Computed values

## silicon dangling bond back-bonded to one oxygen and two germanium atoms near the interface of HfO₂/SiO₂ on Si₀.₇₅Ge₀.₂₅(001) biaxially strained to match silicon, 0.4 Å into the Si0.75Ge0.25 from interface 4, the lower (001) face of Si0.75Ge0.25 against SiO2, total charge 0, reaction: among the atoms of Si• + H2S, a step that breaks Hf-S and forms Si-S and Hf-H
LC-ωPBE results
remark: one path at one site in one model; not checked against measurements
initial-state energy relative to the isolated neutral dangling bond and gas-phase H₂S: -0.38 eV
final-state energy relative to the isolated neutral dangling bond and gas-phase H₂S: 0.22 eV